With HSE06-D3(BJ)//r2SCAN+rVV10 with a CCSD(T) cluster correction, we obtain for the etch step (*O)3SiF + CF4(g) → (*O)2SiF2 + *OCF3 (CF4 breaking the Si-O back bond) on α-cristobalite SiO$_2$(101) with a surface fluorine density of 4.9 nm⁻² (1.63 nm² surface cell) (remark: not checked against measurements) a pre-reaction adsorption energy (negative = favorable) of -0.15 eV and a reaction energy ΔE$_r$ (product relative to isolated reactants) of 0.56 eV. Calculations on a 5-layer stack of H-MoTe2 in AbA BcB CaC AbA BcB stacking (atomic planes listed from the bottom, A/B/C for anions and a/b/c for cations) with DFT-LDA (remark: not checked against measurements) yield an interlayer gap d between layers 1 and 2 from the bottom, measured between facing atomic planes of 3.330 angstrom, an interlayer gap d between layers 2 and 3 from the bottom, measured between facing atomic planes of 3.339 angstrom, an interlayer gap d between layers 3 and 4 from the bottom, measured between facing atomic planes of 3.339 angstrom and an interlayer gap d between layers 4 and 5 from the bottom, measured between facing atomic planes of 3.331 angstrom. Calculations on an O atom (bonded to 2 Ga and 1 Zn; 3.68 Å from the defect) at an O vacancy holding two H (charge +2; as one H on metal and a hydroxyl; the missing O was bonded to 2 In and 1 Zn; nearest metals In at 2.1 Å, In at 2.1 Å, Zn at 2.6 Å, Zn at 3.6 Å and Zn at 3.6 Å) in amorphous InGaZnO$_4$ with a low mass density of 5.53 g cm⁻³ with r²SCAN (remark: not checked against measurements; a learned potential made the glass; without the cell's charged background, about 0.2 eV higher per unit of positive charge; with the core hole its sign may differ) yield an O 1s binding energy shift in the initial-state approximation, relative to the O mean in the pristine film of 0.44 eV and an initial-state O 1s core-level shift (CLS) from the same atom's binding energy in the pristine structure of 0.21 eV. With GGA-PBEsol, we obtain for the band of the rock of CH3 bonded to N (the highest in wavenumber of 3 such; one mode per cell) at the reacting site after the step Ge-H* + SiMe3(NMe2) → Ge-NMe2* + SiHMe3 on H-terminated Ge(100)-(2×1) (one H per dimer atom) (cell area 1.3 nm²) (remark: not checked against measurements; the product may have lower forms) an out-of-plane IR intensity per cell of 1.1 km/mol.